Calculated properties

1. VMoF6 in R-3: GGA-PBEsol G_Hill 26.56 GPa, E_Hill 59.68 GPa, single-crystal elastic constant C11 54.73 GPa, single-crystal elastic constant C12 -9.28 GPa, single-crystal elastic constant C13 26.91 GPa, single-crystal elastic constant C33 76.33 GPa
2. La2RuSe in R-3m: HSE calculated E_gap 0.00 eV
3. LuGaO3 in R-3c: HSE calculated E_gap 5.60 eV
4. Ti3Pd5 in P4/mmm, (110) in-plane biaxial strain of -1.6%: r²SCAN average volume per atom 15.1 Å³ per atom
5. HfRhP in P-62m, in the TaRhP lattice: r²SCAN ⟨d_NN⟩ 2.442 Å, average Hf-site bond length (11 nearest neighbors) 2.784 Å
6. PbS2 in I4/mcm: RPA@r2SCAN formation energy from the elements -0.50 eV atom⁻¹
7. Fe2Co3Si in P-3m1: HSEsol electronic density of states near the Fermi level (within about 0.2 eV) 0.111 states/eV per atom, DOS spin polarization near E_F 100 %, G_Hill 130.2 GPa, E_Hill 327.7 GPa, single-crystal elastic constant C11 419.7 GPa, single-crystal elastic constant C12 137.3 GPa
8. Cd3SnSe2Te2 in Fmm2: DFT-LDA (remark: doubtful: it includes the strain energy of another functional's geometry) formation energy from the elements -0.31 eV atom⁻¹